Simulation summary

With r²SCAN, we obtain for a (10-10)-oriented LiCu2Sn surface in P6_3/mmc a specific surface energy of 0.93 J/m^2. With r²SCAN, we obtain for La6CoIn2 in Amm2 a net spin moment of 0.00 Bohr magnetons per atom. With r²SCAN, we obtain for Mn3Ga4 in C2/m a bulk modulus of 78 GPa. With r²SCAN, we obtain for a neutral N vacancy in UZr2N3 in Pnma a net magnetic moment of the vacancy supercell relative to the pristine supercell of 0.84 Bohr magnetons. With r²SCAN+U, we obtain for a neutral O vacancy in PbNi6Mn2Te3O18 in P63/m a net magnetic moment of the vacancy supercell relative to the pristine supercell of 0.00 Bohr magnetons. With r²SCAN, we obtain for a (023)-oriented Y3Mg2Pd3 surface in Cmcm an electron work function of 3.19 eV. With r²SCAN, we obtain for a (11-20)-oriented V5Ge3B surface in P6_3/mcm a specific surface energy of 2.02 J/m^2. With r²SCAN, we obtain for Sr3AlGe2 in C2/m a mass per unit volume of 3.80 g cm⁻³, an energy relative to competing phases of 92 meV/atom, an E_coh of 3.33 eV per atom and a DOS at E_F of 0.43 per eV per atom. With PBEsol against the same mixture relaxed again, we obtain for Sr2Ag2Sn in C2/c (compare: mixture) a PBEsol decomposition energy ΔE_decomp (compound minus competing-phase mixture) of -4 meV/atom. Calculations on PdCu6 in R-3m with r²SCAN-L yield a V/N of 12.3 Å³/atom. With r²SCAN+rVV10, we obtain for InGa2N3 in Cmc21 a net spin moment of 0.00 Bohr magnetons per atom. With r²SCAN+rVV10, we obtain for HfTe3 in P2_1/m a barrier height for layer gliding of 2.53 meV/Å² and an interlayer sliding barrier (at the harder gap if there are two) of 2.53 meV/Å². With r²SCAN+rVV10, we obtain for AuGeTe in P2_13 a bulk modulus of 83 GPa. Calculations on ThMn2Ge2 in I4/mmm with r²SCAN yield an E_form of -0.60 eV per atom. Calculations on Ag3Hg2Ga3Te8 in P-4 with r²SCAN+rVV10 yield a V/N of 31.3 Å³/atom. Calculations on a (11-1)-oriented Au3GaAl2 surface in P2_1/m with RPBE yield a ΔE_N (RPBE) of 0.86 eV. With r²SCAN+rVV10, we obtain for BaCu2Zn3 in Cmcm a mass per unit volume of 7.02 g cm⁻³, an energy relative to competing phases of -16 meV/atom, an E_coh of 2.78 eV per atom and a DOS at E_F of 0.47 per eV per atom. Calculations on K3Ca2BiO6 in C2/m with HSE yield a theoretical minimum direct band gap of 3.47 eV. Calculations on MgS2O7 in P-1 with r²SCAN yield a bulk modulus of 37 GPa. Calculations on Gd2Si2O7 in P-1 with r²SCAN (remark: the magnetic order is undecided) yield a maximum local moment m_max of 6.88 Bohr magnetons, a magnetisation μ_0M of 0.00 T and a min(E_non-FM) − E_FM of -1 meV per magnetic atom. With r²SCAN+rVV10, we obtain for MgHgSn2P4 in I-4 an elongation of the Wulff polyhedron of 1.06, a flatness of the crystal's equilibrium form of 1, an area fraction of the dominant facet family in the Wulff shape of 30 %, a Wulff-averaged surface energy of 0.83 J/m^2, a nanoparticle formation energy (size 5 nm) of -0.043 eV per atom and a particle sphericity from the Wulff construction of 0.96. With DD-RSH-CAM with spin-orbit coupling, we obtain for Ba2SiSe2S2 in P21/m a theoretical E_g of 4.35 eV. With r²SCAN, we obtain for interstitial Mg in InIr2O6 in P21/m (remark: may include the filling of a band) a binding energy E_b of one inserted Mg atom of 3.56 eV and a voltage for inserting one magnesium atom of 1.78 V. With a search for other structures (r²SCAN, from learned potentials' guesses), we obtain for Zr4CuGe in I422 an energy of the lowest competing structure found in a search relative to this crystal of 7 meV/atom.